First-principles data

formula & symmetry & functional & remark & energy per atom referenced to the Cmme structure [meV per atom] \\
\hline
MoTi & #65 & PBEsol & doubtful: it includes the strain energy of another functional's geometry & -63.77 \\